With r2SCAN+rVV10, we obtain for bis(cyclopentadienyl)dimethylhafnium adsorbed on a full inhibitor layer of trimethoxy(propyl)silane (bound by Si(nPr)(OMe)3 → SiC6H15O3* + ½ H2; 1.9 per nm²), less one molecule per cell, on clean Ru(0001) surface (simulation cell cross-section 1.57 nm²) a d_min(C_molecule–Ru_surface) of 2.19 Å, a z-position of the precursor Hf relative to the top heavy atom of the undisturbed layer of -1.0 Å and a net Bader charge on the adsorbed molecule of -0.42 e.